DFT results

LaAu5 [P6/mmm]; DFT (r2SCAN); shear modulus: 27 GPa; Young's modulus: 75 GPa
Sc$_2$Ti$_{11}$Mo$_8$Pt$_3$B$_{24}$ [Pmmm]; DFT (r2SCAN); shear modulus: 176 GPa; Young's modulus: 429 GPa
PrWN3 [No. 62]; DFT (r2SCAN); shear modulus: 114 GPa; Young's modulus: 297 GPa
NdTbGaAlO$_6$ [P-1]; DFT (r2SCAN); shear modulus: 105 GPa; Young's modulus: 268 GPa
Ba$_2$La$_{12}$PdTe$_{13}$ [R-3]; r²SCAN+rVV10; shear modulus: 25 GPa; Young's modulus: 66 GPa
Mg$_2$RhV$_3$O$_8$ [R-3m]; DFT (r2SCAN); shear modulus: 64 GPa; Young's modulus: 172 GPa
Co3IrGe3Sb6Se3 [R-3]; r²SCAN+rVV10; shear modulus: 54 GPa; Young's modulus: 136 GPa
Ba$_2$Pt [P-3m1]; r²SCAN+rVV10; shear modulus: 6 GPa; Young's modulus: 16 GPa
Zr3Sb [P42/n]; DFT-PBEsol; shear modulus: 47 GPa; Young's modulus: 123 GPa
Fe$_3$PdAl$_4$ [P4/mmm]; DFT (r2SCAN); shear modulus: 84 GPa; Young's modulus: 211 GPa
Tl$_7$Ru$_8$O$_{28}$ [R-3m]; DFT (r2SCAN); shear modulus: 76 GPa; Young's modulus: 196 GPa
BaB$_2$O$_4$ [Pbcn]; DFT (r2SCAN); shear modulus: 31 GPa; Young's modulus: 79 GPa; vs lab value: BaB2O4 (phase not stated): shear modulus 11 GPa, Young's modulus 30 GPa
Zr16N17 [R-3m]; DFT (r2SCAN); shear modulus: 133 GPa; Young's modulus: 338 GPa
In$_2$(CN$_2$)$_3$ [C2/m]; r²SCAN+rVV10; shear modulus: 24 GPa; Young's modulus: 64 GPa
Cu2Mg2PH4Cl7 [Pc]; DFT (r2SCAN); shear modulus: 6 GPa; Young's modulus: 16 GPa
Ba$_2$H$_3$(BH$_4$) [P3m1]; r²SCAN+rVV10; shear modulus: 21 GPa; Young's modulus: 52 GPa